DFT results

| Formula | System | Theory | Remark | d(Nb–O) between the attacked and leaving atoms [Å] | Distance between the attacked Nb and the attacking H of the molecule [Å] | Distance between the attacking H of the molecule and the transferred H [Å] | Distance between the leaving O and the transferred H [Å] |
|---|---|---|---|---|---|---|---|
| amorphous Nb2O5 | reaction Nb-O + H2 → Nb-H + H-O of one molecule with one Nb-O bond, at one 3.99 Å bond picked for a low transition state, with the attacked Nb bonded to 6 O, and the leaving O to 2 Nb at angles of 55° and 167° to the bond, with the molecule beside it, before it reacts | r2SCAN+rVV10 | a learned potential made the glass; other bonds change too | 3.96 | 2.21 | 0.76 | 2.78 |